| Compound | System | Method | Remark | Result |
|---|---|---|---|---|
| two H at a single O vacancy site in amorphous In Ga oxide with In and Ga in the atomic ratio 1:1 | average over sites | DD-PBE0 + transition-state theory with r²SCAN prefactors | a learned potential made the glass; not checked against measurements; a larger cell would probably lower r2SCAN's barrier at some sites | log10(Γ/s⁻¹) of the minimum-barrier 2 H(metal) → H2 transition, q = 0, T = 100 °C -6.7; log10(Γ/s⁻¹) of the minimum-barrier 2 H(metal) → H2 transition, q = 0, T = 250 °C -0.9; log10(Γ/s⁻¹) of the minimum-barrier 2 H(metal) → H2 transition, q = 0, T = 400 °C 2.3 |
| substitutional H on an O site (H_O) in low-density amorphous InGaZnO4 (5.53 g/cm³) | average over sites | r²SCAN + transition-state theory | a learned potential made the glass; not checked against measurements | base-10 logarithm of the transition-state-theory rate (per second) for metal-bound H to hydroxyl conversion over the lowest barrier, q = +1, 100 °C 0.1; base-10 logarithm of the transition-state-theory rate (per second) for metal-bound H to hydroxyl conversion over the lowest barrier, q = +1, 250 °C 3.8; base-10 logarithm of the transition-state-theory rate (per second) for metal-bound H to hydroxyl conversion over the lowest barrier, q = +1, 400 °C 5.9 |